DFT results

Formula	Theory	Remark	ΔH_r(T = 298 K) [kJ/mol]	Gibbs free energy of reaction at 100 °C and 1 bar [kJ/mol]	Gibbs free energy of reaction at 200 °C and 1 bar [kJ/mol]	Gibbs free energy of reaction at 300 °C and 1 bar [kJ/mol]	Gibbs free energy of reaction at 400 °C and 1 bar [kJ/mol]
gas-phase protolysis ScCp2Cl + CH3OH → Sc(CH3O)CpCl + CpH	ωB97M-V//ωB97X-D3(BJ)	this method missed its lab check on transition metals' reaction enthalpies	31.6	23.8	22.5	21.3	20.3